[r2SCAN+rVV10 with HSE06 band edges] ScNiSb(110) covered by Ti5Si3(10-10) (remark: this method failed a lab check: a barrier's change between two metals on one substrate): electron barrier = 0.32 eV, hole barrier = 0.04 eV
[r2SCAN with HSE06 band edges] VSi2 on diamond(001) (remark: this method failed its lab check): electron barrier = 3.78 eV, hole barrier = 1.52 eV
[r2SCAN+rVV10 with HSE06 band edges] KNdS2(10-14) covered by ThTe(100) (remark: this method failed a lab check: a barrier's change between two metals on one substrate; 4f levels left out): electron barrier = 0.23 eV, hole barrier = 2.84 eV
[r2SCAN with HSE06 band edges] MoNi3 on GaN(0001) (remark: this method failed its lab check): electron barrier = 0.81 eV, hole barrier = 2.34 eV
[r2SCAN+rVV10 with HSE06 band edges] Mg3P2(110) covered by Cu2SnTe3(010) (remark: this method failed a lab check: a barrier's change between two metals on one substrate): electron barrier = 0.92 eV, hole barrier = 1.31 eV
[r2SCAN with HSE06 band edges] 3C-SiC(110)–ZrC interface (remark: this method failed its lab check): electron barrier = 0.49 eV, hole barrier = 1.73 eV
[r2SCAN with HSE06 band edges] Ge(111)–CoZn13 interface (remark: this method failed its lab check): electron barrier = 0.70 eV, hole barrier = -0.05 eV
[r2SCAN+rVV10 with HSE06 band edges] Fddd TiSi2(111) on F-43m CdTe(110) (remark: this method failed a lab check: a barrier's change between two metals on one substrate): electron barrier = 0.24 eV, hole barrier = 1.05 eV